When CoCuAg8 [Cmmm] (on the lattice of CoCuPt8) is calculated with GGA-PBEsol (remark: doubtful), the density of states within about 0.2 eV of the Fermi level is 0.523 states/eV per atom.

When Eu2Au4ZnGaIn2 [C222] is calculated with GGA-PBEsol (remark: doubtful), the density of states within about 0.2 eV of the Fermi level is 1.240 states/eV per atom.

When SnSi6C [P3m1] (at p = 15 GPa) is calculated with LDA, the density of states within about 0.2 eV of the Fermi level is 0.257 states/eV per atom.

When CaPdGeSi2 [I4mm] is calculated with HSE, the density of states within about 0.2 eV of the Fermi level is 0.240 states/eV per atom, the shear modulus (Hill average) is 31.14 GPa, the Young's modulus (Hill average) is 84.09 GPa, the elastic constant C11 is 115.7 GPa, the elastic constant C12 is 78.66 GPa and the elastic constant C13 is 80.85 GPa.

We ran BEEF-vdW on SbTe2 [C2/m] and found that its density of states within about 0.2 eV of the Fermi level is 0.484 states/eV per atom.

We ran r2SCAN+SOC on InGa4As2Sb3 [R3m] (-1.5% uniaxial strain along [0001]) and found that its density of states within about 0.2 eV of the Fermi level is 0.018 states/eV per atom.

We ran HSE on AuSn2In [P4/mmm] and found that its density of states within about 0.2 eV of the Fermi level is 0.367 states/eV per atom.

When MAX-phase Mo2GaC (ε = +2% along [1-100], all other strain components zero) is calculated with OFR2, the density of states within about 0.2 eV of the Fermi level is 0.591 states/eV per atom.

When In2B2PSb3 [R3m] is calculated with HSE, the density of states within about 0.2 eV of the Fermi level is 0.103 states/eV per atom.

We ran GGA-PBEsol on CrCoPd2 [P4/mmm] (remark: doubtful) and found that its density of states within about 0.2 eV of the Fermi level is 1.201 states/eV per atom, its mean Fermi velocity is 2.412 10⁵ m/s, its spin polarisation near the Fermi level is 92.40 % and its largest spin moment on one atom is 2.727 μB.

We ran SOGGA11 on NiGaP [F-43m] (in the NiAlP lattice) and found that its density of states within about 0.2 eV of the Fermi level is 0.315 states/eV per atom, its mean Fermi velocity is 5.804 10⁵ m/s and its largest spin moment on one atom is 0.000 μB.

We ran SCAN+rVV10 on YAu [Cmcm] and found that its density of states within about 0.2 eV of the Fermi level is 0.687 states/eV per atom and its mean Fermi velocity is 3.913 10⁵ m/s.

When Ti7GaN2 [Fm-3m] is calculated with MS1, the density of states within about 0.2 eV of the Fermi level is 1.011 states/eV per atom.

We ran HSE on PtAuIn2 [P-3m1] and found that its density of states within about 0.2 eV of the Fermi level is 0.348 states/eV per atom, its mean Fermi velocity is 10.28 10⁵ m/s, its shear modulus (Hill average) is 20.43 GPa, its Young's modulus (Hill average) is 57.38 GPa, its elastic constant C11 is 110.0 GPa and its elastic constant C12 is 97.19 GPa.

We ran LAK on CaCdYZn [P4mm] (in the CaMgYZn lattice) and found that its density of states within about 0.2 eV of the Fermi level is 0.625 states/eV per atom and its mean Fermi velocity is 4.366 10⁵ m/s.

When Ti2WGe2Si4 [C222] is calculated with r²SCAN, the density of states within about 0.2 eV of the Fermi level is 0.270 states/eV per atom.

When Cu3Al2 [I4/mmm] (in the Pd3Al2 lattice) is calculated with HSE, the density of states within about 0.2 eV of the Fermi level is 0.156 states/eV per atom.

When Ti6In2P [P-62m] is calculated with HISS, the density of states within about 0.2 eV of the Fermi level is 0.377 states/eV per atom.

We ran r2SCAN+SOC on Ti3Zn2Ga [P-3m1] and found that its density of states within about 0.2 eV of the Fermi level is 0.806 states/eV per atom.

We ran LDA on W2PtAg [Amm2] and found that its density of states within about 0.2 eV of the Fermi level is 0.840 states/eV per atom.

When AuInSb2 [P4mm] is calculated with LDA, the density of states within about 0.2 eV of the Fermi level is 0.477 states/eV per atom.

We ran HSEsol on V5RuSi2 [P-4m2] and found that its density of states within about 0.2 eV of the Fermi level is 0.351 states/eV per atom.

When HgGeS [P3m1] is calculated with WC, the density of states within about 0.2 eV of the Fermi level is 0.195 states/eV per atom and the mean Fermi velocity is 6.791 10⁵ m/s.

When NiAuSn [I4/mmm] is calculated with LAK, the density of states within about 0.2 eV of the Fermi level is 0.635 states/eV per atom.

We ran SCAN on Sb2GaN2As [P3m1] (on the lattice of In2GaN2As) and found that its density of states within about 0.2 eV of the Fermi level is 0.352 states/eV per atom.

When ZrPd2Zn3 [P4mm] is calculated with r²SCAN, the density of states within about 0.2 eV of the Fermi level is 0.572 states/eV per atom.

We ran WC on TaMoN2 [Pmn21] and found that its density of states within about 0.2 eV of the Fermi level is 0.531 states/eV per atom.

When TiCuAl2 [P4mm] is calculated with HSE, the density of states within about 0.2 eV of the Fermi level is 0.449 states/eV per atom and the mean Fermi velocity is 6.059 10⁵ m/s.

When Zr3S4Te2 [P-3m1] is calculated with v2-sregTM, the density of states within about 0.2 eV of the Fermi level is 0.242 states/eV per atom.

When WRuIr2 [P4/mmm] is calculated with GGA-PBEsol, the density of states within about 0.2 eV of the Fermi level is 0.505 states/eV per atom, the mean Fermi velocity is 5.423 10⁵ m/s, the shear modulus (Hill average) is 237.2 GPa, the Young's modulus (Hill average) is 587.0 GPa, the elastic constant C11 is 601.0 GPa and the elastic constant C12 is 265.9 GPa.

When ZrHf2Ru [P4mm] (in the ZrTa2Ru lattice) is calculated with rev-vdW-DF2, the density of states within about 0.2 eV of the Fermi level is 1.007 states/eV per atom and the mean Fermi velocity is 3.935 10⁵ m/s.

When Ru3Zn [P4/mmm] (in the Co3Zn lattice) is calculated with SCAN, the density of states within about 0.2 eV of the Fermi level is 0.798 states/eV per atom and the mean Fermi velocity is 5.108 10⁵ m/s.